Calculated properties

hydroxylated monoclinic HfO2(001) surface (7.6 bridging OH/nm²), C atom (in C12H29N3Ta; bonded to 2 H, N and C; one of 4 alike) of the adsorbed product of the step O-H* + Ta(NtBu)(NEt2)3 → O-Ta(NtBu)(NEt2)2* + HNEt2, at a coverage of 0.95/nm²
functional: r²SCAN ΔSCF on r²SCAN+rVV10 geometries
remark: its lab check passed, but had no case like this; the product may have lower forms
core-level C 1s binding energy (from the vacuum level of the adsorbate-free surface, calibrated to one measured line): 290.33 eV

α-cristobalite SiO2(101) with 4.9 single silanols per nm², C atom (in C6H13O3V; bonded to H, O and 2 C) of the adsorbed product of the step O-VO(OiPr)2* + H → O-VO(OiPr)(OCMe2)* + H2 (earlier: VO(OiPr)3 binds at O-H and loses OiPr as iPrOH), coverage 0.61 per nm²
functional: PBEsol ΔSCF on r²SCAN+rVV10 geometries
remark: its lab check passed, but had no case like this; the product may have lower forms
core-level C 1s binding energy (from the vacuum level of the adsorbate-free surface, calibrated to one measured line): 291.54 eV